Calculated properties

Task: estimate the MACE-MPA-0 (machine-learned potential) result for O4SrTe (P2/c).
Answer: lowest zone-center optical phonon frequency (negative if imaginary) 65.18 1/cm